Computed values

hybrid DFT (HSE06) gives orthorhombic NaZnScSe3 in Pnma a theoretical minimum direct band gap of 2.49 eV.